DFT results

Q: What does r2SCAN+rVV10 give for a (10-14)-oriented surface of MoLi2Te2 [R-3c]?
A: The ionization potential (IP) is 4.13 eV.

Task: estimate the r²SCAN result for Ba8Bi2O11 [P21/c].
Answer: E_f -2.42 eV atom⁻¹